DFT results

We ran r²SCAN on MgLaRhGe2 (I-4m2) and found that its electrical resistivity at 300 K is 27.3 μΩ-cm.